Calculations on LaVN3 (P1) with r2SCAN meta-GGA (remark: signs depend on the cell's orientation) yield a piezo coefficient d11 of 4.9 pC/N, a piezo coefficient d12 of -6.1 pC/N, a piezo coefficient d13 of 4.9 pC/N, a piezo coefficient d14 of -5.2 pC/N, a piezo coefficient d15 of -16.4 pC/N and a piezo coefficient d16 of 20.4 pC/N.

With r2SCAN meta-GGA, we obtain for orthorhombic Sr2GaAlS5 (Cmc21) (remark: signs depend on the cell's orientation) a piezo coefficient d15 of -4.0 pC/N, a piezo coefficient d24 of 8.9 pC/N, a piezo coefficient d31 of -2.3 pC/N, a piezo coefficient d32 of 6.2 pC/N and a piezo coefficient d33 of 2.7 pC/N.

With r2SCAN+rVV10 and r2SCAN, we obtain for rhombohedral Zn3Al2Te6 (R3) (remark: signs depend on the cell's orientation) a piezo coefficient d11 of 1.3 pC/N, a piezo coefficient d14 of 0.8 pC/N, a piezo coefficient d15 of -2.4 pC/N, a piezo coefficient d22 of 0.0 pC/N, a piezo coefficient d31 of -0.6 pC/N and a piezo coefficient d33 of -0.4 pC/N.

Calculations on orthorhombic Ba2CdAs2 (Cmc21) with r2SCAN+rVV10 and r2SCAN (remark: signs depend on the cell's orientation) yield a piezo coefficient d15 of -2.4 pC/N, a piezo coefficient d24 of -19.1 pC/N, a piezo coefficient d31 of -1.4 pC/N, a piezo coefficient d32 of -14.5 pC/N and a piezo coefficient d33 of 17.7 pC/N.

Calculations on monoclinic Sr3ZrV2O9 (C2) with r2SCAN+U and HSE06 (remark: signs depend on the cell's orientation) yield a piezo coefficient d14 of -15.3 pC/N, a piezo coefficient d16 of -8.8 pC/N, a piezo coefficient d21 of -1.3 pC/N, a piezo coefficient d22 of -4.5 pC/N, a piezo coefficient d23 of -0.7 pC/N and a piezo coefficient d25 of -7.5 pC/N.

Calculations on cubic CrAsS (P213) with r2SCAN and HSE06 (remark: signs depend on the cell's orientation) yield a piezo coefficient d14 of -2.1 pC/N.

Calculations on NiAlW2O8 (P1) with r2SCAN+U and HSE06 (remark: signs depend on the cell's orientation) yield a piezo coefficient d21 of 1.5 pC/N, a piezo coefficient d22 of -1.6 pC/N, a piezo coefficient d23 of -1.0 pC/N, a piezo coefficient d24 of 1.7 pC/N, a piezo coefficient d25 of -0.6 pC/N and a piezo coefficient d26 of 1.3 pC/N.

Calculations on triclinic Ge3Si13 (P1) with r2SCAN meta-GGA (remark: signs depend on the cell's orientation) yield a piezo coefficient d11 of 0.0 pC/N, a piezo coefficient d12 of 0.0 pC/N, a piezo coefficient d13 of 0.0 pC/N, a piezo coefficient d14 of 0.0 pC/N, a piezo coefficient d15 of 0.0 pC/N and a piezo coefficient d16 of 0.0 pC/N.

With r2SCAN+U and HSE06, we obtain for monoclinic Ba3MgMo2O9 (C2) (remark: signs depend on the cell's orientation) a piezo coefficient d34 of -3.0 pC/N and a piezo coefficient d36 of 2.9 pC/N.

With r2SCAN+U and HSE06, we obtain for Fe3Al2Si3O12 (Cc) (remark: signs depend on the cell's orientation) a piezo coefficient d31 of -0.1 pC/N, a piezo coefficient d32 of 0.2 pC/N, a piezo coefficient d33 of 0.3 pC/N and a piezo coefficient d35 of 0.8 pC/N.

With r2SCAN meta-GGA, we obtain for rhombohedral Sn3(PO4)F3 (R3) (remark: signs depend on the cell's orientation) a piezo coefficient d11 of 10.0 pC/N, a piezo coefficient d14 of 0.0 pC/N, a piezo coefficient d15 of -74.1 pC/N, a piezo coefficient d22 of -11.1 pC/N, a piezo coefficient d31 of -2.6 pC/N and a piezo coefficient d33 of -16.8 pC/N.

Calculations on orthorhombic Te2SO7 (Pmn21) with r2SCAN+rVV10 and r2SCAN (remark: signs depend on the cell's orientation) yield a piezo coefficient d15 of 7.3 pC/N, a piezo coefficient d24 of 4.3 pC/N, a piezo coefficient d31 of 2.8 pC/N, a piezo coefficient d32 of 3.0 pC/N and a piezo coefficient d33 of 14.8 pC/N.

With r2SCAN meta-GGA, we obtain for Y4Al4O11 (Pm) (remark: signs depend on the cell's orientation) a piezo coefficient d11 of 0.3 pC/N, a piezo coefficient d12 of 0.0 pC/N, a piezo coefficient d13 of 1.1 pC/N, a piezo coefficient d15 of 3.5 pC/N, a piezo coefficient d24 of 1.7 pC/N and a piezo coefficient d26 of -2.4 pC/N.

Calculations on orthorhombic CaAlO(BO3) (Ccc2) with r2SCAN meta-GGA (remark: signs depend on the cell's orientation) yield a piezo coefficient d15 of 0.7 pC/N, a piezo coefficient d24 of 7.0 pC/N, a piezo coefficient d31 of 0.6 pC/N, a piezo coefficient d32 of 4.9 pC/N and a piezo coefficient d33 of -2.0 pC/N.

Calculations on trigonal Mg4CdS5 (P3m1) with r2SCAN meta-GGA (remark: signs depend on the cell's orientation) yield a piezo coefficient d15 of 10.2 pC/N, a piezo coefficient d22 of -0.5 pC/N, a piezo coefficient d31 of 5.5 pC/N and a piezo coefficient d33 of -11.8 pC/N.

With r2SCAN meta-GGA, we obtain for Ca2MgSi2O7 (P-421m) (remark: signs depend on the cell's orientation) a piezo coefficient d14 of 5.2 pC/N and a piezo coefficient d36 of -2.8 pC/N.